DFT results

a Ga dangling bond (backed by three N) with Ge in place of the Ga near the interface of HfO2 on GaN(0001) (0.7 Å into the GaN from interface 1, the Ga face, (0001), of GaN against HfO2) was studied in HSE06 (remark: one site in one model; a hybrid's energy for a metal is a doubtful reference; not checked against measurements), where its passivation reaction energy (negative if exothermic) exchanging atoms with Ge and α-Ga (Fermi level at mid-gap of GaN) equals 1.20 eV.